First-principles data

* KScSeTe [R3m]: PET-OMAD-S+D3(BJ) (machine-learned potential) volume 26.6 Å3/atom
* Ti2WB2 [P4/mbm]: PBEsol volume 11.3 Å3/atom
* Zr2NiSi2 [C2/m]: r²SCAN volume 16.0 Å3/atom
* intermetallic W2Co3Pt4 [C2/m]: PET-OMat-S (machine-learned potential) volume 14.0 Å3/atom